Simulation summary

Q: What does RPBE give for SnSi7Ge7C [R3m] (remark: doubtful: it includes the strain energy of another functional's geometry)?
A: The E_f is 0.20 eV per atom.

Q: What does GGA-PBEsol give for the (010) surface of AgInSn [Amm2] (6.9 Å film)?
A: The electron work function is 4.16 eV.

Task: estimate the DFT-LDA result for monoclinic Mo3 S5 Ta1 Te3 [Pm].
Answer: density of states within about 0.4 eV of the Fermi energy 0.303 states/eV per atom

Task: estimate the GGA-PBE result for tetragonal Al4 Cu1 Ir1(100) [I422] (slab thickness = 9.1 Å).
Answer: surface energy per unit area 1.44 J m⁻²